MgZnO2 (R3m), neutral interstitial O, 28-atom supercell, elemental reference states; MACE-MPA-0 (machine-learned potential); defect formation energy: 1.17 eV
MoSiC2 (P3m1), neutral Si vacancy (site 2 of 2), 32-atom supercell, elemental reference states; r²SCAN; defect formation energy: 6.38 eV
Ti2GaC MAX phase (P6_3/mmc), neutral C vacancy, 32-atom supercell, elemental reference states; GGA-PBEsol; defect formation energy: 3.11 eV
Ga2AlAs3 (P3m1), neutral Li at an interstitial site, 36-atom supercell, elemental reference states; rSCAN (remark: doubtful: it includes the strain energy of another functional's geometry); defect formation energy: 0.19 eV
HfTiO4 (P2_1), neutral Ti vacancy, 24-atom supercell, elemental reference states; MACE-MPA-0 (machine-learned potential); defect formation energy: 13.61 eV
TiNbCo4 (F-43m), neutral Co-on-Nb antisite, 24-atom cell, from the pure elements; GGA-PBEsol; defect formation energy: 1.08 eV
Mg6SeSTe4 (C2/m), neutral Mg vacancy (site 1 of 2), 36-atom supercell, elemental reference states; GGA-PBEsol; defect formation energy: 2.75 eV
GeSb2Se2Te2, neutral Ge vacancy in a sheet, 28-atom supercell, elemental reference states; optB88-vdW (remark: doubtful: it includes the strain energy of another functional's geometry); defect formation energy: 1.11 eV
Ag2O3 (Fdd2), neutral O vacancy (3-fold site), Ag-rich limit, 30-atom supercell; r2SCAN+D3(BJ) (remark: doubtful: it includes the strain energy of another functional's geometry); defect formation energy: 1.35 eV
GeSi2N4 (R3m), neutral N vacancy (site 3 of 4), 28-atom supercell, elemental reference states; GGA-PBEsol; defect formation energy: 4.39 eV
SnBiSbTe4 (R3m), neutral Sn antisite on the Bi site, 28-atom supercell, elemental reference states; rev-vdW-DF2; defect formation energy: -0.01 eV
SnBiSbSe4 (R3m), neutral Sn vacancy, 28-atom cell, from the pure elements; DFT-LDA; defect formation energy: 1.84 eV